Calculated properties

Compound	Space group	System	Functional	Highest spin moment of any atom [μB]
trigonal Zn2NiO3	P-3m1	on the lattice of Mn2NiO3	r²SCAN	1.645